SevenNet-0 (machine-learned potential) run on magnesium gallium selenide in P-42m finished: bulk modulus K = 37 GPa
DFT (PBEsol) run on GaRh3(111) slab in Pm-3m, 10.9 Å thick finished: DOS within ~0.2 eV of EF = 1.363 states/eV per atom
PBEsol+D3(BJ) run on AlGaSe3 in Cc finished: theoretical Eg = 1.53 eV
DD-r2SCANH run on Bi2Ba5O2 in P4/mmm, Va_Bi^{0} (8-fold site), supercell size: 36 atoms finished: theoretical maximum gap around the Fermi energy = 0.302 eV, max. atomic spin moment ms = 0.014 Bohr magnetons
SevenNet-0 (machine-learned potential) run on LiBa2AlS4 in P21/m, Cl substituting for S (site 1 of 3), 1 in 16 finished: substitutional energy = -0.51 eV
r2SCAN meta-GGA run on Al9CuMoW in P312, Mo_Al^{0} (site 2 of 4), supercell size: 36 atoms finished: DOS within ~0.4 eV of EF = 0.376 states/eV per atom
HSE06 hybrid DFT run on Zn2Sr2Sb2O in P63/mmc finished: theoretical maximum gap around the Fermi energy = 1.150 eV, theoretical occupied-unoccupied gap = 1.150 eV
LDA (VWN) run on SrCaRu4Ga10 in C2/m (remark: doubtful: it includes the strain energy of another functional's geometry) finished: enthalpy of mixing ΔH_mix from the Immm end members SrRu2Ga5 and CaRu2Ga5 = -2.178 meV/atom